Formula, Space group, Case, Method, Remark, Result
wurtzite ZnO containing 16.7 at.% magnesium relative to total cations, -, "(0001) film at +3% biaxial strain, one quasi-random Zn40Mg8O48 cell, single domain", PBEsol, not checked against measurements, "piezoelectric stress coefficient e33 1.88 C m⁻²; piezoelectric stress coefficient e31 -0.43 C m⁻²; piezoelectric stress coefficient e15 -0.36 C m⁻²; thin-film piezoelectric stress constant e31,f (clamped) -1.75 C m⁻²"
"HfO2(-111) (monoclinic, fluorinated, F coverage 18.3 nm⁻²)", -, "surface Hf atom (bonded to 4 O and 3 F; 2.7 Å below the adsorbate-free surface's top heavy atom) beside intact adsorbed SiMe3Cl, coverage 0.76 per nm²", r²SCAN on r²SCAN+rVV10 geometries, "the surface is metastable, as it has a lower form; a bond of the surface opens", "Bader charge on Hf in the ground state 2.67 e; final-state partial charge on Hf from Bader analysis, including the charge of the core hole 2.84 e"
O interstitial at the 48.9° asymmetric Σ51 (1 -4 0)/(-10 -2 7) grain boundary in bcc Mo, -, "site ranked 1 of 121 from the most stable by a learned potential, 0.81 solute atoms per nm²", r²SCAN + Landauer transport, this method missed its lab check on pure metals' clean boundaries, ΔRA relative to the clean boundary 0.052 fΩ m²; RA 1.07 fΩ m²; average reflection probability R for electrons incident from the (1 -4 0) grain 57.6 %; average reflection probability R for electrons incident from the (-10 -2 7) grain 55.4 %; area-normalized Landauer conductance 0.5277 ×10¹⁵ S/m²
Si, -, "H_i-Fe_i pair, charge +1, spin 1, about Cs symmetry, nucleus: Si with 1 H at 1.72 Å, 1 Fe at 2.30 Å and 4 Si at 2.35 to 2.55 Å, 2.3 Å from the atom with the most spin", DD-PBE0 on HSE06 geometries, the isotropic part lacks core polarization, ²⁹Si isotropic hyperfine coupling constant 20.7 MHz; A_dip(²⁹Si) (A∥ = A_iso + 2A_dip) -2.42 MHz
amorphous Al2O3 on an amorphous InGa3Zn2O8 substrate, -, Al atom (bonded to 5 O at 1.82 to 1.97 Å; 4.7 Å into the amorphous Al2O3 from the interface) in a stack, HSE06 ΔSCF, atoms' shifts narrowly missed their lab check; one small model of the interface; the frozen core made Al's shifts 12% off in test molecules, Al 2p binding energy shift relative to the average inside the amorphous Al2O3 -0.24 eV
adsorbed IrF6 on Ir(111), -, -, detailed balance with unit sticking on rev-vdW-DF2, this method missed its lab check on binding energies, lg(k_des/s⁻¹) at T = 200 °C -8.3; lg(k_des/s⁻¹) at T = 300 °C -4.1; lg(k_des/s⁻¹) at T = 400 °C -1.2
β-Ga2O3, "C2/m, #12", "P_O center, on the 4i site with 3 Ga neighbours at a mean 1.87 Å", r2SCAN, -, "net atomic charge of P from Bader analysis, defect charge state +5 2.43 e; net atomic charge of P from Bader analysis, defect charge state +1 0.04 e; net atomic charge of P from Bader analysis, defect charge state -1 -0.97 e"
amorphous In-Ga-Zn-O (In:Ga:Zn = 3:1:2), -, "Ga atom (neighbours O at 1.83, 1.84, 1.87 and 1.89 Å; nearest metal Ga at 2.78 Å), defect-free, quenched sample 6", LAK ΔSCF on r²SCAN geometries, not checked against measurements; a learned potential made the glass, XPS chemical shift ΔEb of the Ga 2p level relative to its mean in the defect-free film 0.08 eV
step NH2* + O* → NH* + OH* on the Ru/Si-terminated (110) facet of RuSi in the CsCl structure, -, -, rev-vdW-DF2, not checked against measurements, reaction energy for separately adsorbed reactants and products 0.03 eV
RhF2* + H* -> RhF* + HF* on Al/Rh-terminated RhAl (110), -, -, optB88-vdW//rev-vdW-DF2, "the same calculation in rev-vdW-DF2 missed its lab check; only an estimate, as no saddle converged; further bonds break past the saddle", ΔE‡ from the separately adsorbed reactants 1.45 eV
gaseous NbOBr2, -, name: dibromooxoniobium, ωB97X-D3(BJ), -, internuclear separation R(Nb–O) 1.672 Å; distance between the central Nb atom and a coordinating Br atom 2.440 Å; Br-Nb-Br bond angle 129 deg; angle subtended at Nb by Br and O 116 deg
gaseous SiF(CH3)3, -, 10 Pa in 100 Pa of N2, unimolecular rate theory on ωB97M(2)//PBE0-D3(BJ), the same calculation in ωB97M-V missed its lab check on main-group rates; faster routes may be missing, "log10 of the total unimolecular decomposition rate constant in s⁻¹ at 100 °C, one-step channels -34.4; log10 of the total unimolecular decomposition rate constant in s⁻¹ at 200 °C, one-step channels -24.2; log10 of the total unimolecular decomposition rate constant in s⁻¹ at 300 °C, one-step channels -17.4; log10 of the total unimolecular decomposition rate constant in s⁻¹ at 400 °C, one-step channels -12.3; temperature for a total one-step unimolecular decomposition rate of 0.01 s⁻¹ 740 °C"
reduced-density amorphous InGaZnO4 (ρ = 4.75 g cm⁻³), -, "O atom (bonded to 1 In, 1 Ga and 1 Zn; 3.96 Å from the defect) at an O vacancy (charge +2; the missing O was bonded to 1 In and 3 Zn; nearest metals In at 2.0 Å, Zn at 2.0 Å, Zn at 2.3 Å, Zn at 3.1 Å and Zn at 3.2 Å)", HSE06 on r²SCAN geometries, such values missed their lab check; a learned potential made the glass, ¹⁷O quadrupole coupling constant (C_Q) 4.10 MHz
gas-phase dissociation TiF3(NMe2) → TiF2(NMe2) + F, -, -, r²SCAN-D4//ωB97X-D3(BJ), not checked against measurements, dissociation energy at 0 K 6.07 eV
CuAl2, "I4/mcm, #140", "unsupported 0.57-nm-thick nanosheet with (110) faces, made, 5 atomic layers, both faces Al-terminated and cut 1.35 Å above the next Al layer, with 4.9 Cl atoms/nm² adsorbed in an ordered layer on the top face, 300 K, current along [001]", RPBE on rescaled r²SCAN geometries, not checked against measurements, ballistic conductance per unit width for a Fermi level shift of -0.2 eV 3.15 G₀/nm; ballistic conductance per unit width for a Fermi level shift of -0.1 eV 3.99 G₀/nm; ballistic conductance per unit width for a Fermi level shift of +0.1 eV 4.91 G₀/nm; ballistic conductance per unit width for a Fermi level shift of +0.2 eV 4.54 G₀/nm
gas-phase dissociative ionization e⁻ + As(vinyl) → As + C2H3⁺ + 2 e⁻, -, -, B2GP-PLYP-D3(BJ)//ωB97X-D3(BJ), not checked against measurements, thermochemical reaction threshold ΔE(0 K) 11.40 eV